{"compound": "OH-terminated amorphous HfO₂ (6.7 OH nm⁻²)", "system": "surface O atom (bonded to Hf, and to Zr of the adsorbate; accepting an H bond from O; 1.3 Å below the adsorbate-free surface's top heavy atom) beside intact adsorbed ZrCl4, surface coverage 0.84 nm⁻²", "method": "HSE06 ΔSCF on r2SCAN+rVV10 geometries", "remark": "its lab check passed, but had no case like this; one small patch, and a learned potential made the glass; a bond of the surface opens", "EB(O 1s) (adsorbate-free surface E_vac = 0, calibrated to one experimental line) [eV]": 534.68, "O 1s core-level shift with respect to the substrate line [eV]": 0.33}
{"compound": "amorphous SiO2 with 4.1 OH per nm²", "system": "O atom (in a molecule with no bond to the surface; bonded to C and Si; accepting an H bond from O) of intact adsorbed SiMe3(OEt), coverage 0.69 per nm²", "method": "PBEsol ΔSCF on r2SCAN+rVV10 geometries", "remark": "its lab check passed, but had no case like this; one small patch, and a learned potential made the glass; the surface is metastable, as it has a lower form", "EB(O 1s) (adsorbate-free surface E_vac = 0, calibrated to one experimental line) [eV]": 537.63, "O 1s core-level shift with respect to the substrate line [eV]": -0.53}
{"compound": "bare Mo(110)", "system": "O atom (in MoO2; bonded to Mo, and to 2 Mo of the surface) of the adsorbed product of the step MoO2Cl* → MoO2* + Cl* (earlier: MoO2Cl2 dissociates at its bond to Cl), coverage 0.89 per nm²", "method": "RPBE ΔSCF on r2SCAN+rVV10 geometries", "remark": "its lab check passed, but had no case like this; the product may have lower forms", "oxygen 1s electron binding energy below the Fermi level after calibration against a single experimental peak [eV]": 530.30}
{"compound": "OH-terminated amorphous InGaZnO₄ (6.9 OH nm⁻²)", "system": "O atom (in HMoO3; bonded to H and Mo; accepting an H bond from O, donating an H bond to O) of the adsorbed product of the step O-MoO2Cl* + H2O → O-MoO2(OH)* + HCl (earlier: MoO2Cl2 binds at O-H and loses Cl as HCl), surface coverage 0.86 nm⁻²", "method": "HSE06 ΔSCF on r2SCAN+rVV10 geometries", "remark": "its lab check passed, but had no case like this; one small patch, and a learned potential made the glass; the surface is metastable, as it has a lower form; the product may have lower forms", "EB(O 1s) (adsorbate-free surface E_vac = 0, calibrated to one experimental line) [eV]": 536.54, "O 1s core-level shift with respect to the substrate line [eV]": 2.01}
{"compound": "Si(100)-(2×1):H,OH with one of each on every dimer and all OH along the same edge of the row", "system": "O atom (in a molecule with no bond to the surface; bonded to H and C; donating an H bond to O) of intact adsorbed acetic acid, surface coverage 0.85 nm⁻²", "method": "r2SCAN ΔSCF on r2SCAN+rVV10 geometries", "remark": "at best metastable, as a reacted form is lower", "EB(O 1s) (adsorbate-free surface E_vac = 0, calibrated to one experimental line) [eV]": 538.09}
{"compound": "amorphous Al2O3 with 7.2 OH per nm²", "system": "O atom (bonded to H and C; donating an H bond to O) of intact adsorbed hexafluoroacetylacetone (enol), coverage 0.90 per nm²", "method": "r2SCAN ΔSCF on r2SCAN+rVV10 geometries", "remark": "its lab check passed, but had no case like this; one small patch, and a learned potential made the glass; the surface is metastable, as it has a lower form", "EB(O 1s) (adsorbate-free surface E_vac = 0, calibrated to one experimental line) [eV]": 538.90, "O 1s core-level shift with respect to the substrate line [eV]": 2.87, "ΔBE_initial(O 1s) vs. substrate peak [eV]": 2.72, "core-hole screening contribution to the O 1s BE shift relative to the substrate signal [eV]": 0.15}
{"compound": "clean W(110)", "system": "O atom (bonded to C, and to W of the surface) of intact adsorbed tricarbonyl(2,3-dimethylbutadiene)ruthenium, surface coverage 0.88 nm⁻²", "method": "RPBE ΔSCF on r2SCAN+rVV10 geometries", "remark": "its lab check passed, but had no case like this; at best metastable, as a reacted form is lower", "oxygen 1s electron binding energy below the Fermi level after calibration against a single experimental peak [eV]": 530.77}
{"compound": "bare Ir(111)", "system": "O atom (bonded to 3 Ir of the surface) of adsorbed atomic O, coverage 0.98 per nm²", "method": "r2SCAN ΔSCF on r2SCAN+rVV10 geometries", "oxygen 1s electron binding energy below the Fermi level after calibration against a single experimental peak [eV]": 530.16}